First-principles data

Zr₆Co₂Al (Immm, orthorhombic) by r²SCAN → mean net atomic charge of Zr from Bader analysis 0.90 e, mean net atomic charge of Co from Bader analysis -1.98 e, mean net atomic charge of Al from Bader analysis -1.42 e
Ti₂O(PO₄)₂ (C2/m, monoclinic) by r²SCAN → m_e* (DOS) 8.4 mₑ, CB effective density of states at 300 K 6.1e+20 cm⁻³, energy separation to the next conduction band 0.00 eV, effective mass of a hole (m*_h) 3.1 mₑ, effective hole mass for density of states calculations 5.9 mₑ, effective density of states in the valence band at 300 K 3.6e+20 cm⁻³